Simulation summary

Formula  Space group  Theory  ΔE_mix vs. Cc Cu2SiS3 and Cc Cu2GeS3 [meV/atom]
Cu4SiGeS6  P1  hybrid DFT (HSE06)  0.492